First-principles data

- rhombohedral MgO3Pt (No. 148): r²SCAN density 8.27 g/cm³, energy above competing phases 11 meV/atom, cohesive energy 4.74 eV/atom
- CsRbAu2O2 (Immm): r²SCAN volume 25.6 Å³ per atom